With r2SCAN+SOC, we obtain for the (100) surface of PtSbAs (space group P21/c) (12.5 Å film) a density of states within about 0.2 eV of the Fermi level of 0.264 states/eV per atom.
Calculations on a neutral Se vacancy defect (next to 3 V) in V3FeGaSe8 (space group No. 160) (periodic cell with 26 atoms) with HSE yield a net spin moment of the cell of 14 μB and a largest spin moment on one atom of 3.343 μB.
With GGA-PBEsol, we obtain for Bi substituting for S (next to 5 Gd) in GdS2 (space group P21/c) (1 in 16) a net spin moment of the cell of 55 μB and a largest spin moment on one atom of 6.912 μB.
Calculations on LuCuSrSe3 (space group Cmcm) with PET-OMat-S (machine-learned potential) yield an energy of formation of -1.53 eV per atom.
With HSE, we obtain for the (11-20) surface plane of AuInBi (space group No. 186) (film thickness 9.0 Å) (remark: doubtful: it includes the strain energy of another functional's geometry) a surface energy of 0.29 J/m².
Calculations on Si-site Sb in gadolinium orthosilicate (Gd2SiO5) (space group No. 14) (1 out of 4) with r²SCAN yield a net spin moment of the cell of 57 μB and a largest spin moment on one atom of 6.927 μB.
Calculations on the neutral Li interstitial in Pb7SSe4Te2 (space group No. 12) (periodic cell with 42 atoms) with r²SCAN yield a largest shift of a host atom of 0.355 Å.
With HISS+SOC, we obtain for the (100) surface plane of perovskite strontium hafnium sulfide (film thickness 10.6 Å) (remark: doubtful: it includes the strain energy of another functional's geometry) a surface energy of 0.67 J/m².